Simulation summary

(Ba,Nb)-codoped ZrO2 in the non-polar Pbcn phase, with Ba on 6.25% and Nb on 12.5% of cation sites, 0 GPa, Zr26Nb4Ba2O64 quasirandom supercell, single configuration; HSE06 on r²SCAN+rVV10 geometries (remark: not checked against measurements); energy relative to the polar orthorhombic Pca2_1 phase: -33.0 meV per formula unit
antipolar Pbca-Hf0.25Zr0.75O2 with 6.25% of the host cations replaced by titanium, 0 GPa, Zr23Hf7Ti2O64 quasirandom supercell, single configuration; r²SCAN+rVV10 (remark: not checked against measurements); energy relative to the polar orthorhombic Pca2_1 phase: -11.8 meV per formula unit
antipolar orthorhombic Pbca ZrO2 with a holmium cation fraction of 18.8% and a compensating oxygen-vacancy concentration of 4.69% of O sites, 0 GPa, Zr26Ho6O61 quasirandom supercell, single configuration; HSE06 on r²SCAN+rVV10 geometries (remark: not checked against measurements; the polar phase is strongly distorted; a more distorted form of the stress-free polar phase is lower; the antipolar phase is strongly distorted; a more distorted form of the stress-free antipolar phase is lower); energy relative to the polar orthorhombic Pca2_1 phase: -8.0 meV per formula unit
P21/c monoclinic phase of ZrO2 with C dopants at 1.56% of anion sites and charge-neutralizing O vacancies at 1.56% of sites, no external stress, supercell composition Zr32CO62; r²SCAN+rVV10 (remark: not checked against measurements); energy relative to the polar orthorhombic Pca2_1 phase: -43.6 meV per formula unit
P21/c monoclinic phase of ZrO2 with Ca dopants on 3.12% of cation sites and W co-dopants on 3.12%, 0 GPa, Zr30CaWO64 quasirandom supercell, single configuration; r2SCAN (remark: not checked against measurements); energy relative to the polar orthorhombic Pca2_1 phase: -44.2 meV per formula unit
tetragonal (P42/nmc) Hf0.5Zr0.5O2 with Sr on 3.12% of the cation sites and W on 3.12% of the cation sites, stress-free, one quasi-random Hf15Zr15SrWO64 cell; PBEsol (remark: the same calculation in r2SCAN+rVV10 missed its lab check); energy relative to the polar orthorhombic Pca2_1 phase: 29.9 meV per formula unit
antipolar orthorhombic Pbca Hf0.25Zr0.75O2 with an aluminum cation fraction of 12.5% and a compensating oxygen-vacancy concentration of 3.12% of O sites, 0 GPa, Zr21Hf7Al4O62 quasirandom supercell, single configuration; LDA (remark: not checked against measurements; a more distorted form of the stress-free polar phase is lower); energy relative to the polar orthorhombic Pca2_1 phase: -3.5 meV per formula unit
Sr/Ta co-doped tetragonal ZrO2 (P42/nmc) with 3.12% Sr and 6.25% Ta on the cation sites, 0 GPa, Zr29Ta2SrO64 quasirandom supercell, single configuration; r2SCAN (remark: the same calculation in r2SCAN+rVV10 missed its lab check); energy relative to the polar orthorhombic Pca2_1 phase: 23.2 meV per formula unit
antipolar orthorhombic Pbca ZrO2 with a holmium cation fraction of 6.25% and a compensating oxygen-vacancy concentration of 1.56% of O sites, 0 GPa, Zr30Ho2O63 quasirandom supercell, single configuration; PBEsol (remark: not checked against measurements); energy relative to the polar orthorhombic Pca2_1 phase: -6.7 meV per formula unit
Sr-doped monoclinic Hf0.5Zr0.5O2 (P21/c) with 3.12% of cation sites doped, charge-compensating O vacancies on 1.56% of O sites and uncompensated O vacancies on a further 1.56%, 0 GPa, Zr16Hf15SrO62 quasirandom supercell, single configuration; r2SCAN (remark: not checked against measurements); energy relative to the polar orthorhombic Pca2_1 phase: -37.4 meV per formula unit
non-polar orthorhombic (Pbcn) ZrO2 with La on 6.25% of the cation sites and Cl on 3.12% of the anion sites, stress-free, one quasi-random Zr30La2O62Cl2 cell; r2SCAN (remark: not checked against measurements); energy relative to the polar orthorhombic Pca2_1 phase: 20.0 meV per formula unit
Ga/V-codoped HfO2 in the antipolar Pbca phase, 9.38 cation% Ga and 9.38 cation% V, 0 GPa, Hf26Ga3V3O64 quasirandom supercell, single configuration; HSE06 on r²SCAN+rVV10 geometries (remark: not checked against measurements); energy relative to the polar orthorhombic Pca2_1 phase: 54.1 meV per formula unit